formula; space group; case; method; remark; result
LaIrRhSnP; P4/nmm; -; vdW-DF2; -; calculated bandgap energy 0.0 eV
(001)-oriented WPt2 surface; Cmcm, No. 63; d_slab = 4.5 Å; HSE06; -; workfunction 5.2 eV
Ru2CuAl3; Pmma, No. 51; -; GGA-PBEsol; without LO-TO splitting; highest phonon wavenumber at q = 0 (without LO–TO splitting) 369 cm-1
(110)-oriented tantalum(II) oxide surface; Pm-3m, No. 221; d_slab = 12.8 Å; GGA-PBEsol; -; surface energy 3.0 J m-2
AgFeZr2F11; C2/m, No. 12; tantalum dopant on a zirconium site (Ta_Zr), 1 in every 4 substituted; r²SCAN; -; "lattice parameter a 9.124 Å; lattice constant b 6.902 Å; c-axis lattice parameter 7.716 Å; average distance from the impurity site to the 7 nearest atoms 2.040 Å; relative change in volume per atom -1.925 %"
NaNiSO4F; C2/c, No. 15; neutral vacant fluorine site (Va_F), 32-atom host supercell, chemical potentials taken from the elemental phases; r²SCAN; not the ground state; energy of formation 5.0 eV
HfZr2TiMo2O12; P1, No. 1; -; r²SCAN; -; total magnetic moment per atom 0.2 μB/atom
Ti3Ni; Imm2; Fe substituting for Ni, 1 in 9; HSE06; -; DOS within ~0.4 eV of EF 0.711 states/eV per atom
Hf3ZrS6Se2; Pm, No. 6; neutral vacant selenium site (Va_Se) (next to 1 Hf and 2 Zr), supercell of 24 atoms; r²SCAN+D3(BJ)-ATM; doubtful: the moment doesn't fit the electron count, so bands are partly filled on this k-mesh; "calculated largest spacing between adjacent energy levels near the Fermi level 0.428 eV; calculated energy gap between occupied and unoccupied states 0.000 eV"
(100)-oriented Ti2TaNbN4 surface; I4/mmm, No. 139; d_slab = 8.6 Å; GGA-PBEsol; -; surface energy 1.4 J m-2
copper sulphate; -; ultrathin sheet; TM; -; VBM depth below vacuum 7.3 eV
Nb4GeSe8; P-1, No. 2; neutral vacant niobium site (Va_Nb) (site 1 of 2), 26-atom host supercell, chemical potentials taken from the elemental phases; HSE06; doubtful: it includes the strain energy of another functional's geometry; energy of formation 3.6 eV